- InAgO in P4/mmm: MACE-MPA-0 (machine-learned potential) B_0 83 GPa
- TiSiO4 in P2, +2.4% biaxial strain in the (001) plane: MACE-MPA-0 (machine-learned potential) V/N 17 Å3/atom